According to HSE06 on r2SCAN+rVV10 geometries, a freestanding ZrO2 membrane with (001) faces and 6 cation layers, derived from the polar oIII polymorph (Pca2_1) (spontaneous polarization along c, positive termination takes up 1 OH⁻ and negative termination 1 H⁺, both per 27 Å²) (remark: not checked against measurements; sensitive to the arrangement of H; the k-mesh can miss a band edge) has an electron affinity (from the bulk band edge, polarization's positive face) of 2.01 eV and an electron affinity (from the bulk band edge, polarization's negative face) of 1.99 eV.

According to HSE06 on r2SCAN+rVV10 geometries, an unsupported (110) nanosheet comprising 5 cationic layers of t-HfO2 (P42/nmc) (Miller indices referred to a 3.6 × 3.6 × 5.2 Å cell, clean surface, symmetry-constrained) (remark: not checked against measurements; keeps its phase only while its symmetry is held; the k-mesh can miss a band edge) has an electron affinity (from the bulk band edge, mean of both faces) of 2.77 eV.

According to HSE06 on r2SCAN+rVV10 geometries, a free-standing (101) film of 8 cation layers cut from non-polar orthorhombic (Pbcn) Hf0.5Zr0.5O2 (indexed on a 4.9 × 5.7 × 5.2 Å cell, Hf and Zr in alternate planes, bare) (remark: not checked against measurements; it may have no barrier to the lower form; only metastable; the k-mesh can miss a band edge) has an electron affinity (from the bulk band edge, face with the higher vacuum level) of 1.72 eV and an electron affinity (from the bulk band edge, face with the lower vacuum level) of 0.73 eV.